Calculated properties

The reaction Hf-O + CH3OH → Hf-OCH3 + H-O of one molecule with one Hf-O bond in amorphous HfSiO4 (at one 1.98 Å bond picked for a low transition state, with the attacked Hf bonded to 6 O, and the leaving O to 1 Si and 1 Hf at an angle of 142° to the bond) was studied in r2SCAN+rVV10 (remark: not checked against measurements; a learned potential made the glass; other bonds change too; the search is unsure in glasses with a metal), where its energy of the molecule beside the bond before it reacts (relative to the free gas and the empty glass) equals -1.00 eV.
Within optB88-vdW//rev-vdW-DF2, the reaction cyclo[C(CH2CH3)(SiH2)CHCHCHCH]* → (EtCp)* + SiH2* on Co/Si-terminated CoSi2(110) (remark: the same calculation in rev-vdW-DF2 missed its lab check) is found to have an activation barrier from the adsorbed reactant of 0.77 eV.